Formula & Case & Method & Remark & Result \\
\hline
all-amorphous Al2O3-on-InGaZn4O7 stack & O vacancy with added S (charge 0; 0.1 Å into the amorphous Al2O3 from the interface; nearest its centre are S at 0.0 Å, Zn at 2.2 Å and Zn at 2.3 Å) in a stack & PBEsol on HSE06 geometries & atoms' shifts narrowly missed their lab check; one small model of the interface; includes a wider rearrangement of the stack & initial-state O 1s binding-energy shift caused by the defect (one atom 3.0 Å from the defect's centre, the higher in value of 2 sorts there) 0.01 eV; initial-state O 1s binding-energy shift caused by the defect (one atom 3.1 Å from the defect's centre, the lower in value of 2 sorts there) -0.18 eV; initial-state O 1s binding-energy shift caused by the defect (mean over 2 atoms 3.1 Å from the defect's centre, the higher in value of 2 sorts there) -0.04 eV; initial-state O 1s binding-energy shift caused by the defect (one atom 3.2 Å from the defect's centre, the 3rd highest in value of 3 sorts there) -0.39 eV; initial-state O 1s binding-energy shift caused by the defect (one atom 3.2 Å from the defect's centre, the 2nd highest in value of 3 sorts there) -0.22 eV; initial-state O 1s binding-energy shift caused by the defect (one atom 3.2 Å from the defect's centre, the highest in value of 3 sorts there) -0.07 eV \\
orthorhombic Hf0.5Zr0.5O2(100) on amorphous SiO2 & O vacancy with added N (charge +5; 1.4 Å into the amorphous SiO2 from the interface; nearest its centre are N at 0.0 Å, O at 1.2 Å and O at 1.3 Å) in a stack & PBEsol on HSE06 geometries & atoms' shifts narrowly missed their lab check; one small model of the interface; the alloy is an ordered stand-in; includes a wider rearrangement of the stack; atoms move off their sites & initial-state O 1s binding-energy shift caused by the defect (one atom 1.2 Å from the defect's centre) 3.97 eV; initial-state O 1s binding-energy shift caused by the defect (one atom 1.3 Å from the defect's centre) 4.18 eV; initial-state Si 2p binding-energy shift caused by the defect (one atom 1.9 Å from the defect's centre) 1.84 eV; initial-state O 1s binding-energy shift caused by the defect (one atom 2.6 Å from the defect's centre, the 3rd highest in value of 3 sorts there) 0.93 eV; initial-state O 1s binding-energy shift caused by the defect (one atom 2.6 Å from the defect's centre, the 2nd highest in value of 3 sorts there) 1.80 eV; initial-state O 1s binding-energy shift caused by the defect (one atom 2.6 Å from the defect's centre, the highest in value of 3 sorts there) 1.89 eV \\
SiO2/relaxed Si0.25Ge0.75(001) & Ge dangling bond (backed by two Ge and one Si) (charge 0; spin moment 1 μB; 0.5 Å into the Si0.25Ge0.75 from the interface; nearest its centre are Ge at 0.0 Å, Si at 2.5 Å and Ge at 2.5 Å) in a stack & PBEsol on HSE06 geometries & atoms' shifts narrowly missed their lab check; one small model of the interface; the alloy is an ordered stand-in & initial-state O 1s binding-energy shift caused by the defect (one atom 4.1 Å from the defect's centre) -0.01 eV; initial-state Si 2p binding-energy shift caused by the defect (one atom 4.2 Å from the defect's centre) 0.00 eV; initial-state Si 2p binding-energy shift caused by the defect (one atom 4.3 Å from the defect's centre) -0.01 eV \\
Si(110)/SiO2/HfO2 stack & O vacancy (charge +1; spin moment 1 μB; 1.5 Å into the amorphous HfO2 from the SiO2/HfO2 interface nearest the channel's upper face; nearest its centre are Hf at 2.0 Å, Hf at 2.1 Å and Hf at 2.1 Å) in a stack & PBEsol on HSE06 geometries & atoms' shifts narrowly missed their lab check; one small model of the interface & initial-state O 1s binding-energy shift caused by the defect (one atom 3.6 Å from the defect's centre) 0.14 eV; initial-state Si 2p binding-energy shift caused by the defect (one atom 3.8 Å from the defect's centre) 0.47 eV; initial-state Hf 4f binding-energy shift caused by the defect (one atom 3.8 Å from the defect's centre) 0.18 eV; initial-state O 1s binding-energy shift caused by the defect (one atom 3.9 Å from the defect's centre) 0.27 eV \\
HfO2/Si(001) interface & O vacancy with added F (charge +1; 0.5 Å into the amorphous HfO2 from the interface; nearest its centre are F at 0.0 Å, Si at 1.7 Å and O at 2.5 Å) in a stack & PBEsol on HSE06 geometries & atoms' shifts narrowly missed their lab check; one small model of the interface & initial-state O 1s binding-energy shift caused by the defect (mean over 2 atoms 3.8 Å from the defect's centre) 0.17 eV; initial-state Si 2p binding-energy shift caused by the defect (one atom 4.0 Å from the defect's centre) 0.26 eV; initial-state O 1s binding-energy shift caused by the defect (one atom 4.1 Å from the defect's centre) 0.10 eV \\
Si(001)/SiO2/ZrO2 stack & interstitial H (charge 0; spin moment 1 μB; 1.3 Å into the amorphous SiO2 from the Si/SiO2 interface at the channel's upper face; nearest its centre are H at 0.0 Å, Si at 1.5 Å and O at 2.5 Å) in a stack & PBEsol on HSE06 geometries & atoms' shifts narrowly missed their lab check; one small model of the interface & initial-state O 1s binding-energy shift caused by the defect (one atom 3.1 Å from the defect's centre) 0.03 eV; initial-state Si 2p binding-energy shift caused by the defect (one atom 3.1 Å from the defect's centre, the lower in value of 2 sorts there) 0.02 eV; initial-state Si 2p binding-energy shift caused by the defect (one atom 3.1 Å from the defect's centre, the higher in value of 2 sorts there) 0.11 eV; initial-state Si 2p binding-energy shift caused by the defect (one atom 3.4 Å from the defect's centre) 0.02 eV; initial-state O 1s binding-energy shift caused by the defect (one atom 3.4 Å from the defect's centre) 0.05 eV; initial-state O 1s binding-energy shift caused by the defect (one atom 3.6 Å from the defect's centre) 0.07 eV \\
Mo(110)/monoclinic HfO2(010)/Mo(110) with an excess of 5.6 O atoms nm⁻² & Mg on Hf's site (3.2 Å into the monoclinic HfO2(010) from the electrode's outer plane; nearest its centre are Mg at 0.0 Å, O at 2.0 Å and O at 2.0 Å) in a stack & PBEsol on r2SCAN geometries & atoms' shifts narrowly missed their lab check; one small model of the interface & initial-state O 1s binding-energy shift caused by the defect (one atom 2.5 Å from the defect's centre) -0.60 eV; initial-state Hf 4f binding-energy shift caused by the defect (one atom 3.2 Å from the defect's centre) -0.24 eV; initial-state Hf 4f binding-energy shift caused by the defect (one atom 3.3 Å from the defect's centre) -0.19 eV; initial-state Hf 4f binding-energy shift caused by the defect (mean over 2 atoms 3.4 Å from the defect's centre, the lower in value of 2 sorts there) -0.31 eV; initial-state Hf 4f binding-energy shift caused by the defect (one atom 3.4 Å from the defect's centre, the higher in value of 2 sorts there) -0.26 eV; initial-state Mo 3d binding-energy shift caused by the defect (one atom 3.5 Å from the defect's centre) 0.11 eV \\
monoclinic HfO2(001) on amorphous SiO2 & interstitial H (charge +1; 1.3 Å into the amorphous SiO2 from the interface; nearest its centre are H at 0.0 Å, O at 1.0 Å and Si at 2.3 Å) in a stack & PBEsol on HSE06 geometries & atoms' shifts narrowly missed their lab check; one small model of the interface & initial-state O 1s binding-energy shift caused by the defect (one atom 1.0 Å from the defect's centre) 2.31 eV; initial-state Si 2p binding-energy shift caused by the defect (one atom 2.3 Å from the defect's centre) 0.95 eV; initial-state O 1s binding-energy shift caused by the defect (one atom 2.7 Å from the defect's centre, the lower in value of 2 sorts there) 0.39 eV; initial-state O 1s binding-energy shift caused by the defect (one atom 2.7 Å from the defect's centre, the higher in value of 2 sorts there) 0.49 eV; initial-state O 1s binding-energy shift caused by the defect (one atom 2.8 Å from the defect's centre) 0.64 eV; initial-state Hf 4f binding-energy shift caused by the defect (one atom 3.0 Å from the defect's centre) 0.56 eV \\
amorphous HfO2 on amorphous InGa3Zn2O8 & O vacancy with added N (charge -1; 1.0 Å into the amorphous HfO2 from the interface; nearest its centre are N at 0.0 Å, Hf at 2.0 Å and Hf at 2.0 Å) in a stack & PBEsol on HSE06 geometries & atoms' shifts narrowly missed their lab check; one small model of the interface & initial-state O 1s binding-energy shift caused by the defect (one atom 3.4 Å from the defect's centre) -0.18 eV; initial-state O 1s binding-energy shift caused by the defect (mean over 2 atoms 3.5 Å from the defect's centre) -0.26 eV; initial-state O 1s binding-energy shift caused by the defect (one atom 3.6 Å from the defect's centre, the lower in value of 2 sorts there) -0.37 eV; initial-state O 1s binding-energy shift caused by the defect (one atom 3.6 Å from the defect's centre, the higher in value of 2 sorts there) -0.16 eV; initial-state Zn 2p binding-energy shift caused by the defect (mean over 2 atoms 3.7 Å from the defect's centre) -0.17 eV \\
atomistic model 2 of GeO2 on the (001) surface of germanium & Ge dangling bond (backed by two O and one Ge) with added F (charge 0; 1.7 Å into the amorphous GeO2 from the interface; nearest its centre are F at 0.9 Å, Ge at 0.9 Å and O at 2.1 Å) in a stack & PBEsol on HSE06 geometries & atoms' shifts narrowly missed their lab check; one small model of the interface & initial-state O 1s binding-energy shift caused by the defect (one atom 3.7 Å from the defect's centre, the higher in value of 2 sorts there) -0.08 eV; initial-state Ge 2p binding-energy shift caused by the defect (one atom 3.7 Å from the defect's centre, the lower in value of 2 sorts there) -0.07 eV; initial-state Ge 2p binding-energy shift caused by the defect (one atom 3.7 Å from the defect's centre, the higher in value of 2 sorts there) 0.07 eV; initial-state O 1s binding-energy shift caused by the defect (one atom 3.8 Å from the defect's centre) 0.06 eV; initial-state O 1s binding-energy shift caused by the defect (one atom 4.0 Å from the defect's centre) -0.08 eV \\
all-amorphous HfO2-on-In2O3 stack & N on O's site with added H (charge +6; 4.6 Å into the amorphous In2O3 from the interface; nearest its centre are O at 1.5 Å, H at 1.7 Å and N at 1.7 Å) in a stack & PBEsol on HSE06 geometries & atoms' shifts narrowly missed their lab check; one small model of the interface; includes a wider rearrangement of the stack; an unsure alignment; atoms move off their sites & initial-state O 1s binding-energy shift caused by the defect (one atom 1.5 Å from the defect's centre) 2.58 eV; initial-state O 1s binding-energy shift caused by the defect (one atom 2.1 Å from the defect's centre) 0.97 eV; initial-state O 1s binding-energy shift caused by the defect (one atom 2.2 Å from the defect's centre) 0.51 eV; initial-state O 1s binding-energy shift caused by the defect (one atom 2.3 Å from the defect's centre) 0.69 eV; initial-state In 3d binding-energy shift caused by the defect (one atom 2.5 Å from the defect's centre) 0.69 eV; initial-state O 1s binding-energy shift caused by the defect (one atom 2.5 Å from the defect's centre) 2.53 eV \\
Al2O3 on Al0.25Ga0.75N(0001) & interstitial H (charge +1; 0.7 Å into the amorphous Al2O3 from the interface at the Ga face (0001) of Al0.25Ga0.75N; nearest its centre are H at 0.0 Å, H at 0.8 Å and O at 2.2 Å) in a stack & PBEsol on HSE06 geometries & atoms' shifts narrowly missed their lab check; one small model of the interface; the glass has partly ordered; a bond of the stack has broken & initial-state O 1s binding-energy shift caused by the defect (one atom 2.2 Å from the defect's centre) 0.37 eV; initial-state Ga 2p binding-energy shift caused by the defect (one atom 2.3 Å from the defect's centre) 1.45 eV; initial-state N 1s binding-energy shift caused by the defect (one atom 2.6 Å from the defect's centre) 0.73 eV; initial-state Al 2p binding-energy shift caused by the defect (one atom 2.6 Å from the defect's centre) 0.41 eV; initial-state O 1s binding-energy shift caused by the defect (one atom 2.7 Å from the defect's centre) 0.47 eV; initial-state O 1s binding-energy shift caused by the defect (one atom 2.9 Å from the defect's centre) 0.27 eV \\
Si2N2O on Si(001) & O vacancy (charge +2; 2.8 Å into the amorphous Si2N2O from the interface; nearest its centre are O at 2.1 Å, O at 2.2 Å and Si at 2.6 Å) in a stack & PBEsol on HSE06 geometries & atoms' shifts narrowly missed their lab check; one small model of the interface & initial-state O 1s binding-energy shift caused by the defect (one atom 2.1 Å from the defect's centre) 1.20 eV; initial-state O 1s binding-energy shift caused by the defect (one atom 2.2 Å from the defect's centre) 1.28 eV; initial-state Si 2p binding-energy shift caused by the defect (one atom 2.6 Å from the defect's centre) 1.00 eV; initial-state N 1s binding-energy shift caused by the defect (one atom 2.8 Å from the defect's centre) 1.14 eV; initial-state Si 2p binding-energy shift caused by the defect (one atom 2.8 Å from the defect's centre, the lower in value of 2 sorts there) 0.77 eV; initial-state Si 2p binding-energy shift caused by the defect (one atom 2.8 Å from the defect's centre, the higher in value of 2 sorts there) 0.99 eV \\
amorphous ZrO2 between TiN(001) electrodes with 5.2 more O per nm² & O vacancy (4.1 Å into the amorphous ZrO2 from the electrode's outer plane; nearest its centre are O at 1.4 Å, Zr at 1.7 Å and O at 1.9 Å) in a stack & PBEsol on r2SCAN geometries & atoms' shifts narrowly missed their lab check; one small model of the interface; includes a wider rearrangement of the stack; atoms move off their sites; a lower structure may be missing & initial-state O 1s binding-energy shift caused by the defect (one atom 3.3 Å from the defect's centre) 0.14 eV; initial-state Zr 3d binding-energy shift caused by the defect (one atom 3.5 Å from the defect's centre) -0.04 eV; initial-state O 1s binding-energy shift caused by the defect (one atom 3.5 Å from the defect's centre) -0.10 eV; initial-state Zr 3d binding-energy shift caused by the defect (one atom 3.7 Å from the defect's centre, the lower in value of 2 sorts there) 0.11 eV; initial-state Zr 3d binding-energy shift caused by the defect (one atom 3.7 Å from the defect's centre, the higher in value of 2 sorts there) 0.37 eV \\
all-amorphous Al2O3-on-InGaZnO4 stack & O vacancy (charge +2; 0.2 Å into the amorphous InGaZnO4 from the interface; nearest its centre are O at 1.7 Å, Al at 2.1 Å and Zn at 2.3 Å) in a stack & PBEsol on HSE06 geometries & atoms' shifts narrowly missed their lab check; one small model of the interface; includes a wider rearrangement of the stack & initial-state O 1s binding-energy shift caused by the defect (one atom 1.7 Å from the defect's centre) -0.57 eV; initial-state Al 2p binding-energy shift caused by the defect (one atom 2.1 Å from the defect's centre) -0.06 eV; initial-state Zn 2p binding-energy shift caused by the defect (one atom 2.3 Å from the defect's centre) 0.84 eV; initial-state O 1s binding-energy shift caused by the defect (one atom 2.5 Å from the defect's centre) 0.60 eV; initial-state Al 2p binding-energy shift caused by the defect (one atom 2.6 Å from the defect's centre) -0.01 eV; initial-state Ga 2p binding-energy shift caused by the defect (one atom 2.7 Å from the defect's centre) 0.81 eV \\
a-HfO2/1L-WS2 heterostructure & O vacancy (charge +2; 1.1 Å into the amorphous HfO2 from the interface; nearest its centre are O at 1.1 Å, Hf at 1.9 Å and Hf at 2.5 Å) in a stack & PBEsol on HSE06+D3(BJ) geometries & atoms' shifts narrowly missed their lab check; one small model of the interface; atoms move off their sites; the defect has rebonded away from its first site & initial-state O 1s binding-energy shift caused by the defect (one atom 3.4 Å from the defect's centre) 0.31 eV; initial-state O 1s binding-energy shift caused by the defect (one atom 3.6 Å from the defect's centre) 0.74 eV; initial-state O 1s binding-energy shift caused by the defect (one atom 3.7 Å from the defect's centre) 0.33 eV; initial-state O 1s binding-energy shift caused by the defect (one atom 3.9 Å from the defect's centre) 0.68 eV; initial-state O 1s binding-energy shift caused by the defect (one atom 4.1 Å from the defect's centre) 0.18 eV \\
4H-SiC(11-20) surface covered with nitrided SiO2 & interstitial H (charge +1; at the interface; nearest its centre are H at 0.0 Å, N at 1.0 Å and O at 2.3 Å) in a stack & PBEsol on HSE06 geometries & atoms' shifts narrowly missed their lab check; one small model of the interface & initial-state O 1s binding-energy shift caused by the defect (one atom 3.0 Å from the defect's centre) 0.68 eV; initial-state C 1s binding-energy shift caused by the defect (one atom 3.1 Å from the defect's centre) 0.55 eV; initial-state Si 2p binding-energy shift caused by the defect (one atom 3.1 Å from the defect's centre) 0.55 eV; initial-state N 1s binding-energy shift caused by the defect (one atom 3.2 Å from the defect's centre) 0.60 eV; initial-state C 1s binding-energy shift caused by the defect (one atom 3.2 Å from the defect's centre) 0.58 eV; initial-state Si 2p binding-energy shift caused by the defect (mean over 2 atoms 3.4 Å from the defect's centre) 0.46 eV \\
amorphous Al2O3 film with W(110) top and bottom electrodes and 6.2 × 10¹⁴ cm⁻² of extra oxygen & Si on Al's site (3.1 Å into the amorphous Al2O3 from the electrode's outer plane; nearest its centre are Si at 0.0 Å, O at 1.6 Å and O at 1.6 Å) in a stack & PBEsol on r2SCAN geometries & atoms' shifts narrowly missed their lab check; one small model of the interface; the stack has a lower, rebuilt form; includes a wider rearrangement of the stack & initial-state O 1s binding-energy shift caused by the defect (one atom 1.6 Å from the defect's centre, the 3rd highest in value of 3 sorts there) 0.02 eV; initial-state O 1s binding-energy shift caused by the defect (one atom 1.6 Å from the defect's centre, the 2nd highest in value of 3 sorts there) 0.45 eV; initial-state O 1s binding-energy shift caused by the defect (one atom 1.6 Å from the defect's centre, the highest in value of 3 sorts there) 0.86 eV; initial-state O 1s binding-energy shift caused by the defect (one atom 1.7 Å from the defect's centre) 0.72 eV; initial-state Al 2p binding-energy shift caused by the defect (one atom 3.0 Å from the defect's centre, the lower in value of 2 sorts there) 0.31 eV; initial-state Al 2p binding-energy shift caused by the defect (one atom 3.0 Å from the defect's centre, the higher in value of 2 sorts there) 0.39 eV \\
amorphous HfO2 on monolayer WSe2 & O vacancy (charge +2; 1.5 Å into the amorphous HfO2 from the interface; nearest its centre are O at 1.4 Å, O at 2.0 Å and Hf at 2.0 Å) in a stack & PBEsol on HSE06+D3(BJ) geometries & atoms' shifts narrowly missed their lab check; one small model of the interface; includes a wider rearrangement of the stack & initial-state O 1s binding-energy shift caused by the defect (one atom 2.6 Å from the defect's centre) 0.23 eV; initial-state O 1s binding-energy shift caused by the defect (one atom 3.1 Å from the defect's centre) 0.42 eV; initial-state O 1s binding-energy shift caused by the defect (one atom 3.2 Å from the defect's centre) 0.20 eV; initial-state O 1s binding-energy shift caused by the defect (one atom 3.4 Å from the defect's centre) 0.51 eV; initial-state Se 3d binding-energy shift caused by the defect (one atom 3.6 Å from the defect's centre) 0.14 eV; initial-state O 1s binding-energy shift caused by the defect (one atom 3.6 Å from the defect's centre) 0.13 eV \\
Al2O3/GaN(0001) interface & interstitial H (charge -1; 3.3 Å into the amorphous Al2O3 from the interface at the Ga face (0001) of GaN; nearest its centre are H at 0.0 Å, Al at 1.6 Å and Al at 1.7 Å) in a stack & PBEsol on HSE06 geometries & atoms' shifts narrowly missed their lab check; one small model of the interface; the glass has partly ordered; includes a wider rearrangement of the stack & initial-state O 1s binding-energy shift caused by the defect (one atom 3.1 Å from the defect's centre) -0.37 eV; initial-state Al 2p binding-energy shift caused by the defect (one atom 3.1 Å from the defect's centre) -0.31 eV \\
SiO2 on polar-face GaN & O vacancy (charge +2; 4.1 Å into the amorphous SiO2 from the interface at the N face (000-1) of GaN; nearest its centre are Si at 2.0 Å, Si at 2.1 Å and O at 2.3 Å) in a stack & PBEsol on HSE06 geometries & atoms' shifts narrowly missed their lab check; one small model of the interface & initial-state O 1s binding-energy shift caused by the defect (one atom 2.7 Å from the defect's centre, the higher in value of 2 sorts there) 2.24 eV; initial-state O 1s binding-energy shift caused by the defect (one atom 2.8 Å from the defect's centre) 2.94 eV; initial-state Si 2p binding-energy shift caused by the defect (one atom 3.4 Å from the defect's centre, the lower in value of 2 sorts there) 1.30 eV; initial-state Si 2p binding-energy shift caused by the defect (one atom 3.4 Å from the defect's centre, the higher in value of 2 sorts there) 1.81 eV; initial-state O 1s binding-energy shift caused by the defect (one atom 3.4 Å from the defect's centre) 1.75 eV; initial-state Si 2p binding-energy shift caused by the defect (one atom 3.5 Å from the defect's centre, the lower in value of 2 sorts there) 0.77 eV \\
orthorhombic Hf0.5Zr0.5O2 between W(001) electrodes & O vacancy (4.1 Å into the orthorhombic Hf0.5Zr0.5O2 from the electrode's outer plane that the polarization points towards; nearest its centre are Zr at 2.0 Å, Zr at 2.0 Å and Hf at 2.2 Å) in a stack & PBEsol on r2SCAN geometries & atoms' shifts narrowly missed their lab check; one small model of the interface & initial-state O 1s binding-energy shift caused by the defect (one atom 3.6 Å from the defect's centre) 0.02 eV; initial-state O 1s binding-energy shift caused by the defect (one atom 3.7 Å from the defect's centre) -0.01 eV; initial-state Hf 4f binding-energy shift caused by the defect (one atom 3.7 Å from the defect's centre) -0.02 eV \\
all-amorphous Al2O3-on-SiO2 stack & O vacancy with added 2 F (charge 0; 0.2 Å into the amorphous Al2O3 from the interface; nearest its centre are F at 0.9 Å, Si at 1.6 Å and F at 1.7 Å) in a stack & PBEsol on HSE06 geometries & atoms' shifts narrowly missed their lab check; one small model of the interface & initial-state O 1s binding-energy shift caused by the defect (one atom 3.6 Å from the defect's centre) -0.41 eV; initial-state O 1s binding-energy shift caused by the defect (one atom 3.7 Å from the defect's centre, the lower in value of 2 sorts there) -0.20 eV; initial-state O 1s binding-energy shift caused by the defect (one atom 3.7 Å from the defect's centre, the higher in value of 2 sorts there) 0.24 eV; initial-state Si 2p binding-energy shift caused by the defect (one atom 3.7 Å from the defect's centre) -0.05 eV; initial-state O 1s binding-energy shift caused by the defect (one atom 4.4 Å from the defect's centre) -0.30 eV; initial-state O 1s binding-energy shift caused by the defect (one atom 4.5 Å from the defect's centre) -0.19 eV \\
Al2O3/4H-SiC(0001) & C dangling bond (backed by three Si) with added F (charge 0; 0.4 Å into the 4H-SiC from the interface at the C face (000-1) of 4H-SiC; nearest its centre are C at 0.7 Å, F at 0.7 Å and Si at 2.1 Å) in a stack & PBEsol on HSE06 geometries & atoms' shifts narrowly missed their lab check; one small model of the interface; includes a wider rearrangement of the stack & initial-state O 1s binding-energy shift caused by the defect (one atom 2.9 Å from the defect's centre) 0.24 eV; initial-state C 1s binding-energy shift caused by the defect (one atom 2.9 Å from the defect's centre) 0.14 eV; initial-state C 1s binding-energy shift caused by the defect (one atom 3.0 Å from the defect's centre) 0.12 eV; initial-state O 1s binding-energy shift caused by the defect (one atom 3.0 Å from the defect's centre) 0.09 eV; initial-state O 1s binding-energy shift caused by the defect (one atom 3.1 Å from the defect's centre) 0.19 eV; initial-state Al 2p binding-energy shift caused by the defect (one atom 3.1 Å from the defect's centre) -0.04 eV \\